Simulation summary

We ran ωB97M-V//ωB97X-D3(BJ) on the gas-phase ion-pair formation e⁻ + Ti(NHtBu)(OMe)3 → Ti(OMe)3⁻ + NHtBu⁺ (rearranged) + e⁻ (remark: not checked against measurements) and found that its thermochemical threshold energy at 0 K is 8.00 eV.

We ran RPBE//r²SCAN+rVV10 on the reaction O(surface) + 2 HF(g) → 2 F(surface) + H2O(g) on rearranged form of fluorinated wurtzite ZnO(10-10), with F, after replacing 0.7 O per nm² by 2 F each (1.34 nm² cell) (remark: not checked against measurements) and found that its mean reaction energy (from zero up to this coverage) is -0.41 eV.

When WF adsorbed on Si-terminated tetragonal WSi2(112) precovered with 9.6 F per nm² (1.24 nm² cell) is calculated with RPBE//rev-vdW-DF2 (remark: the same calculation in rev-vdW-DF2 missed its lab check on clean surfaces; the surface itself rearranges; may include a further rebuilding of the surface), the formation energy (against W(s), HF(g) and H2(g)) is 0.38 eV and the change in adsorption energy from the clean surface (positive if weaker) is 1.21 eV.

We ran r²SCAN molecular dynamics on a knocked-on indium atom in InGaAs2 (CuAu-ordered zinc blende, PKA bonded to 4 As, 144-atom supercell, 0 K, recoil ≈3° off [111], 2° from the nearest bond direction, impact parameter 0.1 Å to the As atom 2.6 Å ahead, single trajectory at E_PKA = 10.9 eV) and found that its kinetic energy of the struck atom (at 75.88 fs) is 0.02 eV, its kinetic energy of the struck atom (at 114.81 fs) is 0.03 eV, its kinetic energy of the struck atom (at 167.12 fs) is 0.18 eV, its kinetic energy of the struck atom (at 249.62 fs) is 0.00 eV, its kinetic energy of the struck atom (at 377.12 fs) is 0.09 eV and its kinetic energy of the struck atom (at 557.12 fs) is 0.30 eV.

When a near-interface Si dangling-bond defect (two Ge neighbors, one O neighbor) in HfO2/SiO2/strained Si0.75Ge0.25(001) (lattice-matched in plane to Si) (0.4 Å into the Si0.75Ge0.25 from interface 4, the lower (001) face of Si0.75Ge0.25 against SiO2, total charge 0, reaction: Si-H + HCl → Si-Cl + H2) is calculated with r²SCAN+rVV10 (remark: one path at one site in one model; not checked against measurements), the reaction energy from separated reactants to separated products is -1.09 eV.

We ran hybrid DFT (HSE06) on an interstitial hydrogen atom neighboring substitutional silicon in Ge (at the measured lattice, charge 0, spin 1/2, about C3v symmetry, nucleus: Ge with 4 Ge at 2.43 to 2.45 Å, 6.65 Å from the atom with the most spin, mean of 3 alike) (remark: this charge is never the stable one; probably depends on the cell's size) and found that its net spin on the atom (in its Voronoi cell) is 0.012 electrons, its net s spin on the atom (in its PAW sphere) is 0.003 electrons and its net d spin on the atom (in its PAW sphere) is 0.001 electrons.

We ran HISS on a gallium vacancy defect neighboring a hafnium-on-indium substitution in InGaZnO4 (space group P2/m, no. 10) (ordered cation sublattice, on the In site of 6 O neighbours (2.19 Å mean bond length), net spin 0 μB at +2, 1 μB at +1, in metastable states at +2 and +1) (remark: the same atoms are lower as another defect; the spin is unsure; may be a broken-symmetry spin state; an unsure charge correction; from an extrapolated curve; such barriers missed their lab check, and real ones can be far lower) and found that its classical capture barrier from the configuration-coordinate curves (electron capture at charge +2) is 0.32 eV and its classical capture barrier from the configuration-coordinate curves (hole capture at charge +1) is 0.00 eV.

We ran PBEsol on HSE06 geometries on Zn on Ga's site next to Zn on Ga's site in β-Ga2O3 (space group C2/m) (charge -1, spin 1/2, on the Ga site with 4 O at a mean 1.84 Å and the Ga site with 4 O at a mean 1.84 Å, about Cs symmetry, nucleus: Zn with 4 O at 1.89 to 1.99 Å, part of the defect, 1.99 Å from the atom with the most spin, mean of 2 alike) (remark: the isotropic part lacks core polarization) and found that its isotropic ⁶⁷Zn hyperfine coupling a is -12.9 MHz and its axial ⁶⁷Zn hyperfine coupling b (A∥ = a + 2b) is -2.94 MHz.

We ran LAK with a full core hole on r²SCAN geometries on an O atom (neighbours Ga at 1.80 Å (which has 4 O), In at 2.10 Å (5 O), In at 2.16 Å (6 O)) in amorphous InGaZnO_x (In/Ga/Zn molar ratio 3/2/1) (sample 6, generated by quenching, no defect introduced, smeared by 1 eV, energy axis anchored to the peak position measured for ZnO) (remark: not checked against measurements; a learned potential made the glass) and found that its peak cross-section of the O K-edge absorption (1st of 2 peaks) is 1.35 Mb and its peak cross-section of the O K-edge absorption (2nd of 2 peaks) is 0.77 Mb.

When an interstitial vanadium atom in rutile SnO2 (in the lowest-energy configuration along its migration path) is calculated with DFT (r2SCAN) (remark: an unsure charge correction; not checked against measurements), the relaxation volume (charge +4, Fermi level at the valence band top) is 11.6 Å³ and the relaxation volume (charge +4, Fermi level at the conduction band bottom) is 45.9 Å³.

We ran LAK on r²SCAN geometries on Zn2SnO4 (P4122) with Si on 25% of the Sn sites (3.1×10²¹ cm⁻³) (periodic array of neutral dopants, at the undoped r2SCAN lattice, no spin-orbit coupling) (remark: not checked against measurements) and found that its shift of the valence band edge on doping (aligned at the host's cores) is 0.083 eV, its spectral weight kept by the valence band edge is 93 %, its share of the valence band edge on Si is 0.1 %, its shift of the conduction band edge on doping (aligned at the host's cores) is 0.065 eV, its spectral weight kept by the conduction band edge is 99 % and its share of the conduction band edge on Si is 2.9 %.

When a Si atom (in SiH3; bonded to 3 H, and to 3 W of the surface) of the adsorbed product of the step SiH3(NiPr2) → SiH3* + NiPr2* on W(110)-(2×1) with 0.5 ML of O in threefold hollow sites (adsorbed at a surface density of 0.88 × 10¹⁴ per cm²) is calculated with r²SCAN on r²SCAN+rVV10 geometries (remark: the product may have lower forms), the Bader charge of Si (ground state) is 1.61 e, the Bader charge of Si (with the core hole, counting its charge) is 0.72 e and the adsorbate's gain of Bader electrons with the core hole (which overstates the charge transfer) is 0.98.